Simulation summary

At the r²SCAN level, ScPS [P4/nmm, no. 129] shows a width of hyperbolic range of 1.19 eV and a mean interband ε2 from 800 to 2500 nm of 2.8. According to r²SCAN, In$_2$Cu$_9$Y [R$\bar{3}$m, no. 166] has a width of hyperbolic range of 0.00 eV and a mean interband ε2 from 800 to 2500 nm of 58. According to r²SCAN, LaPO [Cmcm, no. 63] has a width of hyperbolic range of 1.51 eV and a mean interband ε2 from 800 to 2500 nm of 11. At the r²SCAN level, Sc$_3$O$_2$S$_2$ [C2/m, no. 12] shows a width of hyperbolic range of 0.47 eV and a mean interband ε2 from 800 to 2500 nm of 5.7. At the r²SCAN level, Rh$_6$BaGe$_4$ [P$\bar{6}$m2, no. 187] shows a width of hyperbolic range of 0.00 eV and a mean interband ε2 from 800 to 2500 nm of 35. According to r²SCAN, ordered Ba$_{0.5}$Ca$_{0.5}$RhIn$_2$ [Amm2, no. 38] has a width of hyperbolic range of 0.00 eV and a mean interband ε2 from 800 to 2500 nm of 30. According to r²SCAN, Pt$_4$RhTa$_5$ [P4/mmm, no. 123] has a width of hyperbolic range of 0.00 eV and a mean interband ε2 from 800 to 2500 nm of 30. According to r²SCAN, Zn$_6$Au$_3$Y$_2$ [P$\bar{6}$2m, no. 189] has a width of hyperbolic range of 0.00 eV and a mean interband ε2 from 800 to 2500 nm of 57. At the r²SCAN level, GaBaSi [P$\bar{6}$m2, no. 187] shows a width of hyperbolic range of 0.20 eV and a mean interband ε2 from 800 to 2500 nm of 7.7. According to r²SCAN, AgPt$_4$Ca$_2$Sb$_3$ [P$\bar{4}$m2, no. 115] has a width of hyperbolic range of 0.00 eV and a mean interband ε2 from 800 to 2500 nm of 22. According to r²SCAN, Y3AgAu2Zn2In [Amm2] has a width of hyperbolic range of 0.00 eV and a mean interband ε2 from 800 to 2500 nm of 29. At the r²SCAN level, Au$_2$AgLa [Pmmn, no. 59] shows a width of hyperbolic range of 0.00 eV and a mean interband ε2 from 800 to 2500 nm of 32. According to r²SCAN, Pt$_2$BaP$_2$ [I4/mmm, no. 139] has a width of hyperbolic range of 0.00 eV and a mean interband ε2 from 800 to 2500 nm of 16. According to r²SCAN, Sn$_2$In$_3$Ba [C2/m, no. 12] has a width of hyperbolic range of 0.00 eV and a mean interband ε2 from 800 to 2500 nm of 38. At the r²SCAN level, Y5Ni2Si [I4/mcm] shows a width of hyperbolic range of 0.00 eV and a mean interband ε2 from 800 to 2500 nm of 38. At the r²SCAN level, MoW$_2$Ta$_3$ [P4/mmm, no. 123] shows a width of hyperbolic range of 0.00 eV and a mean interband ε2 from 800 to 2500 nm of 25. At the r²SCAN level, Sr2MgZn3In4 [P-4m2] shows a width of hyperbolic range of 0.00 eV and a mean interband ε2 from 800 to 2500 nm of 18. According to r²SCAN, Sc2CuGa9 [P4/mmm] has a width of hyperbolic range of 0.00 eV and a mean interband ε2 from 800 to 2500 nm of 69. At the r²SCAN level, LaAu2Ga3 [P6/mmm] shows a width of hyperbolic range of 0.00 eV and a mean interband ε2 from 800 to 2500 nm of 33. According to r²SCAN, ScHf3Mo8 [R3m] has a width of hyperbolic range of 0.00 eV and a mean interband ε2 from 800 to 2500 nm of 43. According to r2SCAN+rVV10, GaBa$_2$AsP [Pmmn, no. 59] has a width of hyperbolic range of 0.95 eV and a mean interband ε2 from 800 to 2500 nm of 2.8. According to r²SCAN, LaZr3 [P4/mmm] has a width of hyperbolic range of 0.00 eV and a mean interband ε2 from 800 to 2500 nm of 49. According to r²SCAN, ytterbium [P6$_3$/mmc, no. 194] has a width of hyperbolic range of 0.00 eV and a mean interband ε2 from 800 to 2500 nm of 34. According to r²SCAN, Sn$_8$In$_3$Ba$_3$ [Immm, no. 71] has a width of hyperbolic range of 0.00 eV and a mean interband ε2 from 800 to 2500 nm of 48.